Simulation summary

Calculations on cubic V₃Pd [Fm3̄m] with r2SCAN meta-GGA (remark: the magnetic order is undecided) yield a largest atomic moment of 1.32 μB, a magnetisation of 0.24 T, a size of the spin polarisation at Fermi level of 89 % and a lead of parallel spins over the best other order of -34 meV per magnetic atom.
Calculations on hexagonal AuZn₅ [P6̄2m] with r2SCAN meta-GGA yield a formation energy of -0.12 eV/atom.